Calculated properties

Within r2SCAN meta-GGA, the (0001) AlPdTi surface (space group No. 194) (outermost layer PdAl, subsurface Ti) is found to have a work function φ of 4.61 eV.

Interstitial germanium (Ge_i) in TiGeO4 (space group No. 65) (in the growth that favours it most) was studied in r2SCAN with HSE06 band edges (remark: further charges may be stable), where its formation energy in the +4 charge state with the Fermi level at the valence band maximum equals -7.17 eV and its formation energy in the +3 charge state with the Fermi level at the valence band maximum equals -4.77 eV.